Calculated properties

When the gas-phase insertion Si(CH3)3(N(CH3)2) + SiHCl → CH3N(CH3)Si(CH3)2SiHClCH3 is calculated with r2SCAN-D4//ωB97X-D3(BJ) (remark: the same calculation in ωB97M-V missed its lab check on activation energies), the ΔH‡(298 K) relative to separated reactants on the singlet surface is 24.1 kJ/mol.
When arsenic vacancy (V_As) in the vicinity of the HfO2/GaAs(110) interface (site 7.1 Å inside GaAs from interface 1, where the upper (110) face of GaAs meets HfO2, with 4 Ga nearest neighbours) is calculated with HISS (remark: one site in one model; a metastable level in HSE06; the same calculation in HSE06 missed its lab check), the Fermi level position above the GaAs VBM where the stable charge state changes between +3 and +2 is 0.26 eV, the Fermi level position above the GaAs VBM where the stable charge state changes between +1 and 0 is 0.98 eV and the Fermi level position above the GaAs VBM where the stable charge state changes between 0 and -1 is 0.88 eV.
When the reaction B-O-H* + ZnEt2 → B-O-ZnEt* + C2H6 (next cycle's ligand exchange; following O-H* + BCl3 → O-BCl2* + HCl and then O-BCl2* + H2O → O-BCl(OH)* + HCl and then O-BCl(OH)* + H2O → O-B(OH)2* + HCl; the grafted B is bonded to one O of the surface) on α-cristobalite SiO2(101) surface with 4.9 single silanol groups/nm² (cell area 1.63 nm²) is calculated with r2SCAN+rVV10, the ΔZPE‡ relative to the adsorbed pre-reaction complex is -0.11 eV, the change in zero-point energy from the separated reactants to the transition state is -0.07 eV, the ZPE correction to E_ads (before reaction) is 0.04 eV and the zero-point energy correction to the reaction energy (separated reactants to separated products) is 0.01 eV.
We ran DFT (r2SCAN) on cubic SrTiO3 (Pm-3m) with F on 4.17% of the O sites (2.1×10²¹ cm⁻³) (periodic array of neutral dopants, at the undoped r2SCAN lattice, no spin-orbit coupling) (remark: the same calculation in HSE06 missed its lab check; forms that distort the whole host were lower) and found that its calculated host band gap change from the same number of free electrons alone (jellium countercharge, no dopant atoms) is 0.177 eV, its optical mass of the pristine host at the same free-electron density with compensating jellium is 0.790 mₑ and its unscreened ωp of the jellium-compensated pristine host at equal electron concentration is 1.91 eV.